DFT results

At the PBEsol level, Br_I (3-fold site) in Cr5I4P4 (space group P3m1, trigonal) (1 in 8) shows an energy of substitution of -0.6 eV.